Computed values

According to hybrid DFT (HSE06), a V_Ag⁰ center in Ba2AgCu in R3m (28-atom cell) has a density of states within about 0.4 eV of the Fermi energy of 0.674 states/eV per atom. At the DFT (r2SCAN) level, ScTi2Al4 in I4/mmm shows a density of states within about 0.4 eV of the Fermi energy of 0.823 states/eV per atom. At the DFT (r2SCAN) level, a neutral Ni vacancy (site 2 of 3) in PdNi3Se6 in R3 (30-atom cell) shows a density of states within about 0.4 eV of the Fermi energy of 0.567 states/eV per atom. At the r2SCAN-L level, PtCu3 in Fmmm shows a V/N of 12.8 Å³/atom. At the hybrid DFT (HSE06) level, the (010) surface of Y7Pd2Se2 in Imm2 (15.2 Å film) shows a density of states within about 0.2 eV of the Fermi energy of 0.762 states/eV per atom. According to DFT (r2SCAN), the (100) surface of Sc2Cu2Zn in P4/mbm (10.5 Å film) has a mean nearest-neighbor separation of 2.579 Å, a slab thickness d between the centres of the outermost atoms of 9.101 Å and a shortest nearest-neighbor distance of 2.486 Å. According to DFT-PBEsol, a thin (110)-oriented layer of Sc2ZrZn (about 9 Å thick (on the ordered crystal's own axes)) has a WF of 3.55 eV. According to hybrid DFT (HSE06), the (11-20) surface of HfTeH2 in R3m (10.6 Å film) has a calculated direct gap Eg,dir of 1.594 eV. According to SevenNet-l3i5 (machine-learned potential), a Ge_Mn⁰ center in Cu2MnGeS4 in Pmn21 (32-atom cell, from the pure elements) has a ΔEf of 1.24 eV. At the HSEsol level, Pb5STe4 in R-3m shows a calculated direct gap Eg,dir of 0.996 eV. According to hybrid DFT (HSE06), the (110) surface of Pb3Sn2S3Se2 in I4mm (11.8 Å film) has a mean nearest-neighbor separation of 2.682 Å, a slab thickness d between the centres of the outermost atoms of 9.222 Å and a shortest nearest-neighbor distance of 2.558 Å. According to HSE06+D3(BJ), an I_Te center (site 3 of 6) in BiInSb2Te6 in Cm (1 in 18) (remark: doubtful: it includes the strain energy of another functional's geometry) has a substitution energy of -0.17 eV. At the r2SCAN+D3(BJ)-ATM level, a sheet of HfZr4Se10 in C2/m (2 layers) shows an ionisation energy of 5.94 eV. According to PBEsol+D3, In3Al2PSb4 in R3m (remark: doubtful: it includes the strain energy of another functional's geometry) has an E_form of -0.10 eV/atom. At the DFT (r2SCAN) level, PtCu2Al in C2/m shows a density of states within about 0.2 eV of the Fermi energy of 0.279 states/eV per atom and an average electron speed at the Fermi level of 8.806 10⁵ m/s. According to DFT (r2SCAN), the (110) surface of Pd5Zn6 in C2/m (10.5 Å film) has a mean nearest-neighbor separation of 2.544 Å, a slab thickness d between the centres of the outermost atoms of 9.653 Å and a shortest nearest-neighbor distance of 2.478 Å.